Calculations on Zr2Ti2CN3 (R3m) with MGGAC yield a density of states within about 0.2 eV of the Fermi level of 0.327 states/eV per atom.
Calculations on the AlZn2Au2(010) surface (Cmc21) (13.7-Å-thick slab) with r²SCAN yield a density of states within about 0.2 eV of the Fermi level of 0.380 states/eV per atom.
Calculations on Sc2HfRu3 (P4/mmm) with SCAN+rVV10 yield a density of states within about 0.2 eV of the Fermi level of 0.540 states/eV per atom.
With PBEsol, we obtain for the TeSe(010) surface (P212121) (13.1-Å-thick slab) (remark: doubtful) a density of states within about 0.2 eV of the Fermi level of 0.292 states/eV per atom.
Calculations on the NbTaGe4(110) surface (C2/m) (9.4-Å-thick slab) with TM yield a density of states within about 0.2 eV of the Fermi level of 0.551 states/eV per atom.
Calculations on the C14 Laves phase EuMg2(10-10) surface (5.4-Å-thick slab) with r²SCAN yield a density of states within about 0.2 eV of the Fermi level of 0.998 states/eV per atom, a spin polarisation near the Fermi level of 21.37 % and a largest spin moment on one atom of 7.223 μB.
Calculations on the Zr4AsN2S(11-20) surface (P-6m2) (8.4-Å-thick slab) with LDA yield a density of states within about 0.2 eV of the Fermi level of 0.500 states/eV per atom.
Calculations on the (10-10) surface of Ti3AsSe3 (P63/m) (8.5 Å film) with rMS-RPBEl yield a density of states within about 0.2 eV of the Fermi level of 0.467 states/eV per atom.
Calculations on the AlInPd2(110) surface (P4/mmm) (17.3-Å-thick slab) with r²SCAN yield a density of states within about 0.2 eV of the Fermi level of 0.321 states/eV per atom.
Calculations on the Al2CeGe2(10-11) surface (P-3m1) (9.7-Å-thick slab) with LDA yield a density of states within about 0.2 eV of the Fermi level of 2.106 states/eV per atom, a spin polarisation near the Fermi level of 71.39 % and a largest spin moment on one atom of 0.769 μB.
Calculations on the RuRe3(100) surface (Imm2) (4.1-Å-thick slab) with r²SCAN yield a density of states within about 0.2 eV of the Fermi level of 0.806 states/eV per atom.
With optB88-vdW, we obtain for the Ga2Cu2MgSr(11-20) surface (P-3m1) (6.4-Å-thick slab) a density of states within about 0.2 eV of the Fermi level of 0.545 states/eV per atom.
With r²SCAN, we obtain for the In2CuPd3(110) surface (P4/mmm) (4.6-Å-thick slab) a density of states within about 0.2 eV of the Fermi level of 0.434 states/eV per atom.
Calculations on the (11-20) surface of Ti4C2SbP (P-6m2) (6.3 Å film) with r²SCAN yield a density of states within about 0.2 eV of the Fermi level of 0.540 states/eV per atom.
Calculations on the Heusler Fe2MnGe(110) surface (4.0-Å-thick slab) with PBEsol yield a density of states within about 0.2 eV of the Fermi level of 0.963 states/eV per atom, a spin polarisation near the Fermi level of -46.96 % and a largest spin moment on one atom of 3.758 μB.
With PBEsol, we obtain for the (001) surface of V11Pt (Immm) (12.4 Å film) a density of states within about 0.2 eV of the Fermi level of 1.181 states/eV per atom.